Simulation summary

When CH₃CNC/Ru(10-15) is calculated with optB88-vdW//rev-vdW-DF2 (remark: the same calculation in rev-vdW-DF2 missed its lab check), the formation energy (against CH4(g), NH3(g) and H2(g)) is 2.73 eV. We ran HISS on interstitial O in amorphous InGaZnO4 of low density (5.24 g/cm³) (at a site where it rests at charge 0 as a peroxide ion, with O bonded to Ga at 1.93 Å, In at 2.14 Å, and O bonded to In at 2.24 Å, Zn at 2.31 Å, In at 2.31 Å, Fermi level at the conduction band minimum, against ½O2) (remark: a learned potential made the glass; not checked against measurements, and a related check on crystals missed; a single hole may be bound too weakly; one site in one model) and found that its formation energy (charge -1) is 0.05 eV. When Mo(CH3C(CH2)(CH3)N)((CH3)3CN)Cl2 adsorbed on Mo(110) is calculated with rev-vdW-DF2 (remark: this method missed its lab check), the formation energy (against Mo(s), CH4(g), NH3(g), HCl(g) and H2(g)) is -0.26 eV.